Simulation summary

[r2SCAN meta-GGA] hexagonal intermetallic AlCu (P6̄m2), (0001) plane strained biaxially by +2.4%: softest optical mode frequency at q = 0 (negative if unstable) = 181.8 cm-1
[DFT (PBE)] tetragonal LaAlSi (lanthanum aluminum silicide) (I4₁md), (001) plane strained biaxially by +1%: softest optical mode frequency at q = 0 (negative if unstable) = 105.8 cm-1
[PET-OMAD-S (machine-learned potential)] orthorhombic AuAg₂Sb₂ (gold silver antimonide) (Aea2): softest optical mode frequency at q = 0 (negative if unstable) = -43.15 cm-1
[DFT (PBEsol)] cubic IrMnCoSi (iridium manganese cobalt silicide) (F4̄3m): softest optical mode frequency at q = 0 (negative if unstable) = 202.8 cm-1
[DFT-LDA] tetragonal CuZn₂InSe₄ (copper zinc indium selenide) (I4̄2m): softest optical mode frequency at q = 0 (negative if unstable) = 62.64 cm-1
[SevenNet-0 (machine-learned potential)] cubic RbAgF₃ (rubidium silver fluoride) (Pm3̄m), uniaxial strain ε = +0.5% along [111]: softest optical mode frequency at q = 0 (negative if unstable) = 64.64 cm-1
[r2SCAN meta-GGA] tetragonal Sc₃GaN₄ (scandium gallium nitride) (P4/mmm), in the Sc₃InN₄ lattice: softest optical mode frequency at q = 0 (negative if unstable) = -141.6 cm-1
[PET-OMat-S (machine-learned potential)] GdYPt2Sn2 (R3m): softest optical mode frequency at q = 0 (negative if unstable) = 43.16 cm-1
[r2SCAN meta-GGA] ScIn2GaO6 (R3): softest optical mode frequency at q = 0 (negative if unstable) = 141.9 cm-1
[rigid-ion Morse (force field)] rhombohedral MgZnO₂ (magnesium zinc oxide) (R3̄m), (0001) plane strained biaxially by -1.5%: softest optical mode frequency at q = 0 (negative if unstable) = 207.1 cm-1
[DFT (PBE)] SnSi7 (P-43m): softest optical mode frequency at q = 0 (negative if unstable) = 96.89 cm-1
[MACE-MPA-0 (machine-learned potential)] Ca2BiNbO6 (P4/mmm): softest optical mode frequency at q = 0 (negative if unstable) = -232.1 cm-1
[DFT (PBEsol)] orthorhombic CsCNS (Pnma), +1.2% shear, axes [010] and [001]: softest optical mode frequency at q = 0 (negative if unstable) = 28.67 cm-1, one-third of the trace of the high-frequency dielectric tensor = 2.927, n_avg (long-wavelength limit, mean over directions) = 1.711
[SevenNet-0 (machine-learned potential)] orthorhombic FeSnF₄ (iron tin fluoride) (Cmmm): softest optical mode frequency at q = 0 (negative if unstable) = 35.70 cm-1
[SevenNet-0 (machine-learned potential)] tetragonal intermetallic TiVCu₃In₃ (P4mm) (remark: doubtful: it relaxed to a cell whose proportions differ from the given one's by over 8%): softest optical mode frequency at q = 0 (negative if unstable) = 42.77 cm-1
[DFT (PBE)] MgHgZn2Te4 (P-4m2): softest optical mode frequency at q = 0 (negative if unstable) = 26.88 cm-1
[PBE+D4] B2 AuZn (Pm-3m), +1.5% shear strain between [001] and [110] (remark: doubtful: the differences between the cells may be largely numerical noise or rounding): softest optical mode frequency at q = 0 (negative if unstable) = 158.0 cm-1
[DFT-LDA] hexagonal BAs (P6₃/mmc), (0001) plane strained biaxially by +0.5%: softest optical mode frequency at q = 0 (negative if unstable) = 22.99 cm-1
[PET-MAD-S 1.6 (machine-learned potential)] monoclinic AuGaS₃ (gold gallium sulfide) (Cc): softest optical mode frequency at q = 0 (negative if unstable) = 78.82 cm-1
[PET-OMAD-S (machine-learned potential)] trigonal ScYGaN₃ (scandium yttrium gallium nitride) (P3m1): softest optical mode frequency at q = 0 (negative if unstable) = 94.77 cm-1
[DFT (PBEsol)] BiSbSe₂Te, atomically thin sheet, both in-plane lattice constants changed by +1.5%: softest optical mode frequency at q = 0 (negative if unstable) = 46.86 cm-1
[PET-OMAD-S (machine-learned potential)] tetragonal intermetallic IrRh (P4/mmm), (001) plane strained biaxially by -1.5%: softest optical mode frequency at q = 0 (negative if unstable) = 176.2 cm-1
[PBE+D3(BJ)] Bi₂Te₃ (bismuth telluride), atomically thin sheet, both in-plane lattice constants changed by -1%: softest optical mode frequency at q = 0 (negative if unstable) = 40.57 cm-1
[rigid-ion Morse (force field)] trigonal Li₂ScAlO₄ (lithium scandium aluminum oxide) (P3̄m1): softest optical mode frequency at q = 0 (negative if unstable) = -137.5 cm-1
[DFT (PBE)] trigonal intermetallic TlAl₂ (P3̄m1): softest optical mode frequency at q = 0 (negative if unstable) = 20.24 cm-1
[MACE-MPA-0 (machine-learned potential)] trigonal PbGeSi₂O₈ (P3m1): softest optical mode frequency at q = 0 (negative if unstable) = -202.2 cm-1
[AM05] cubic PbHfO₃: softest optical mode frequency at q = 0 (negative if unstable) = -89.07 cm-1
[DFT (PBEsol)] WC-type NbN (P-6m2): softest optical mode frequency at q = 0 (negative if unstable) = 525.4 cm-1
[PET-OMAD-S (machine-learned potential)] Heusler TiFe₂Sn (Fm3̄m), (001) plane strained biaxially by -1.5%: softest optical mode frequency at q = 0 (negative if unstable) = 223.0 cm-1
[MACE-MPA-0 (machine-learned potential)] Fe3Co2Mn (P-3m1): softest optical mode frequency at q = 0 (negative if unstable) = 142.1 cm-1
[SevenNet-l3i5+D3(BJ) (machine-learned potential)] tetragonal Nb₂ZrTiO₈ (niobium zirconium titanium oxide) (P4̄2m): softest optical mode frequency at q = 0 (negative if unstable) = 76.95 cm-1
[MACE-MPA-0 (machine-learned potential)] BaAl2HfO6 (P21/m): softest optical mode frequency at q = 0 (negative if unstable) = -176.0 cm-1